DFT results

compound & space group & method & remark & result \\
\hline
orthorhombic Ni$_{3}$V$_{2}$O$_{8}$ (nickel orthovanadate) & Cmce, No. 64 & r²SCAN+U & with a line 87% as strong at 663 cm⁻¹ & strongest IR peak wavenumber 791 cm^-1 \\
orthorhombic CsYMnSe$_{3}$ & Cmcm, No. 63 & PBEsol+U & with a line 99% as strong at 142 cm⁻¹ & strongest IR peak wavenumber 160 cm^-1 \\
monoclinic K$_{2}$Co$_{2}$(SO$_{4}$)$_{3}$ & P2$_{1}$, No. 4 & PBEsol+U & - & strongest IR peak wavenumber 1069 cm^-1; integrated molar absorption coefficient of the strongest IR line 1279 km/mol per formula unit; volume-normalized sum of all IR mode intensities 48.67 km/mol per Å³; strongest IR peak intensity normalized to the sum of all IR intensities 11 %; highest zone-centre vibrational wavenumber excluding the longitudinal-optical (LO) shift 1203 cm^-1 \\
monoclinic BiInS & C2/m, No. 12 & r²SCAN+rVV10 & with a line 86% as strong at 215 cm⁻¹ & strongest IR peak wavenumber 223 cm^-1 \\